r²SCAN predicts that Mn2GaS4 (Fd-3m, #227) has a largest atom-resolved magnetic moment of 4.10 μ_B, a Js of 0.79 T, an absolute spin polarisation at the Fermi level of 93 % and a ferromagnetic stabilization energy relative to the lowest competing magnetic order of 25 meV per magnetic atom.
r²SCAN predicts that Pr2PdTiO6 (P21/c) has an atomic volume of 12.9 Å³ per atom.
r²SCAN+rVV10 gives Cs2BiBr6 (Fm-3m, #225) a magnetization M of 0.00 μB per atom.
r²SCAN+rVV10 predicts that ordered Cs0.8Li0.2Cl (P4/m, #83) has an atomic volume of 32.3 Å³ per atom.
PBE gives Fe3CoPt2 (P-3m1) a density of 12.67 g/cc, an energy relative to competing phases of 148 meV atom⁻¹, a cohesive energy of the solid of 5.17 eV per atom and an electronic density of states at the Fermi level N(EF) of 1.49 per eV per atom.
r²SCANh predicts that Cd2B2O5 (P-1, #2) has a magnetization M of 0.00 μB per atom.
rev-vdW-DF2 gives CaBi2Te2S2 (Pnma, #62) a density of 6.45 g/cc and an energy relative to competing phases of 146 meV atom⁻¹.
r²SCAN+rVV10 gives LaOS (Cmce, #64) a magnetization M of 0.00 μB per atom.
r²SCAN predicts that Hf2Zr3N (R-3m) has a ΔHf of -0.63 eV per atom.
r²SCAN+rVV10 gives KAgF2 (P4/mmm, #123) an atomic volume of 17.5 Å³ per atom.
r²SCAN+D4 gives BF3 (P3121) a ΔHf of -3.01 eV per atom.
HSE06 predicts that LiBS2O8 (P-4) has a theoretical direct band gap of 8.90 eV.